Calculations on SrCuMnSe3 (P21/m, #11) with BEEF-vdW (remark: doubtful: it includes the strain energy of another functional's geometry) yield a formation energy of -0.86 eV/atom.
With DFT-PBEsol, we obtain for IrFe4Ru4 (I4/mmm) a formation energy of 0.08 eV/atom.
With MACE-MPA-0 (machine-learned potential), we obtain for MgGa5 (C2/m, #12) a formation energy of -0.06 eV/atom.
With r²SCAN+SOC, we obtain for InGa3PSb3 (P1) (remark: doubtful: it includes the strain energy of another functional's geometry) a formation energy of -0.23 eV/atom.
Calculations on BaSrZn2SiSn (P3m1, #156) with DFT-PBEsol yield a formation energy of -0.46 eV/atom.
With SevenNet-l3i5 (machine-learned potential), we obtain for ScHfP2 (R-3m) a formation energy of -1.41 eV/atom.
Calculations on Ag4Sn2Se5 (R-3m, #166) with DFT-PBEsol yield a formation energy of -0.13 eV/atom.
Calculations on CaPdO3 (P6322, #182) with DFT-HSE06 yield a formation energy of -1.47 eV/atom.